Simulation summary

F atom elimination from RuHF upon gas-phase electron capture to leave the RuH⁻ anion / PBE0-D3(BJ)//ωB97X-D3(BJ) (remark: not checked against measurements; a ground state's spin is unsure) / thermochemical threshold at 0 K 3.70 eV
the gas-phase dissociative electron attachment e⁻ + Mo(NtBu)2F2 → Mo(NtBu)2F + F⁻ / ωB97M-V//ωB97X-D3(BJ) (remark: not checked against measurements) / thermochemical threshold at 0 K 2.03 eV
the gas-phase dissociative ionization e⁻ + GeMe2(OMe)2 → GeMe(OMe)2⁺ + CH3 + 2 e⁻ / r2SCAN-D4//ωB97X-D3(BJ) (remark: not checked against measurements) / thermochemical threshold at 0 K 9.81 eV
gas-phase dissociative ionization e⁻ + AlH2Ph → AlHPh⁺ + H + 2 e⁻ / CCSD(T)//ωB97X-D3(BJ) (remark: not checked against measurements) / thermochemical threshold at 0 K 10.12 eV
the gas-phase ion-pair formation e⁻ + BMe2(StBu) → BMe2⁺ + StBu⁻ + e⁻ / PBE0-D3(BJ)//ωB97X-D3(BJ) (remark: not checked against measurements) / thermochemical threshold at 0 K 8.56 eV
reaction SbH2Br(g) + e⁻ → SbH2⁺(g) + Br(g) + 2e⁻ / B2GP-PLYP-D3(BJ)//ωB97X-D3(BJ) (remark: not checked against measurements) / thermochemical threshold at 0 K 11.28 eV
gas-phase dissociative ionization e⁻ + In(allyl)Me → In(allyl)⁺ + CH3 + 2 e⁻ / ωB97M-V//ωB97X-D3(BJ) (remark: not checked against measurements) / thermochemical threshold at 0 K 7.76 eV
process e⁻ + CuCl(CO) → CuCl⁻ + CO (DEA, gas phase) / CCSD(T)//ωB97X-D3(BJ) (remark: not checked against measurements) / thermochemical threshold at 0 K 0.56 eV
the gas-phase dissociative ionization e⁻ + AlH2Br → AlH2⁺ + Br + 2 e⁻ / B2GP-PLYP-D3(BJ)//ωB97X-D3(BJ) (remark: not checked against measurements) / thermochemical threshold at 0 K 11.45 eV
gas-phase ion-pair dissociation e⁻ + C2H3F → C2H3⁺ + F⁻ + e⁻, parent molecule: fluoroethylene / PBE0-D3(BJ)//ωB97X-D3(BJ) (remark: not checked against measurements) / thermochemical threshold at 0 K 10.72 eV
the gas-phase dissociative ionization e⁻ + GeMe3(acac) → GeMe2(acac)⁺ + CH3 + 2 e⁻, acac: acetylacetonato / r2SCAN-D4//ωB97X-D3(BJ) (remark: not checked against measurements) / thermochemical threshold at 0 K 7.33 eV
Cl atom elimination from AsF2Cl upon gas-phase electron capture to leave the AsF2⁻ anion / PBE0-D3(BJ)//ωB97X-D3(BJ) (remark: not checked against measurements) / thermochemical threshold at 0 K 2.40 eV
F atom elimination from WF3 upon gas-phase electron capture to leave the WF2⁻ anion / r2SCAN-D4//ωB97X-D3(BJ) (remark: not checked against measurements; a ground state's spin is unsure) / thermochemical threshold at 0 K 4.67 eV
gas-phase ion-pair formation e⁻ + AlH(nBu) → Al(nBu)⁺ + H⁻ + e⁻ / r2SCAN-D4//ωB97X-D3(BJ) (remark: not checked against measurements) / thermochemical threshold at 0 K 8.52 eV
the gas-phase dissociative ionization e⁻ + SiH2Et2 → SiH2Et + C2H5⁺ + 2 e⁻ / ωB97M-V//ωB97X-D3(BJ) (remark: not checked against measurements) / thermochemical threshold at 0 K 11.68 eV
the gas-phase ion-pair formation e⁻ + MoO2Cl2(OH2) → MoO2Cl2⁻ + H2O⁺ + e⁻ / PBE0-D3(BJ)//ωB97X-D3(BJ) (remark: not checked against measurements) / thermochemical threshold at 0 K 10.10 eV
gas-phase ion-pair dissociation e⁻ + C2F → CF⁺ + C⁻ + e⁻, parent molecule: fluoroethynyl radical / ωB97M-V//ωB97X-D3(BJ) (remark: not checked against measurements) / thermochemical threshold at 0 K 13.04 eV
gas-phase dissociative electron attachment e⁻ + AlH(SMe) → AlH⁻ + SMe / B2GP-PLYP-D3(BJ)//ωB97X-D3(BJ) (remark: not checked against measurements) / thermochemical threshold at 0 K 2.30 eV
the gas-phase dissociative ionization e⁻ + AsH(SiH3) → As(SiH3)⁺ (rearranged) + H + 2 e⁻ / B2GP-PLYP-D3(BJ)//ωB97X-D3(BJ) (remark: not checked against measurements) / thermochemical threshold at 0 K 11.11 eV
the gas-phase dissociative ionization e⁻ + InHF → InH + F⁺ + 2 e⁻ / ωB97M-V//ωB97X-D3(BJ) (remark: not checked against measurements) / thermochemical threshold at 0 K 21.01 eV
gas-phase electron-impact dissociative ionization e + As(SH)2 → As(SH)⁺ + SH + 2e / PBE0-D3(BJ)//ωB97X-D3(BJ) (remark: not checked against measurements) / thermochemical threshold at 0 K 10.81 eV
electron-attachment-induced cleavage of vapor-phase RuF(CO)2 into neutral Ru(CO)2 and the atomic fluorine anion / ωB97M-V//ωB97X-D3(BJ) (remark: not checked against measurements) / thermochemical threshold at 0 K 1.52 eV
the gas-phase dissociative electron attachment e⁻ + MeNH2 → CH2NH2 + H⁻, parent molecule: methylamine / B2GP-PLYP-D3(BJ)//ωB97X-D3(BJ) (remark: not checked against measurements) / thermochemical threshold at 0 K 3.32 eV
the gas-phase dissociative ionization e⁻ + Zr(NEtMe)2 → Zr(NEtMe) + NEtMe⁺ (rearranged) + 2 e⁻ / PBE0-D3(BJ)//ωB97X-D3(BJ) (remark: not checked against measurements; a ground state's spin is unsure) / thermochemical threshold at 0 K 9.15 eV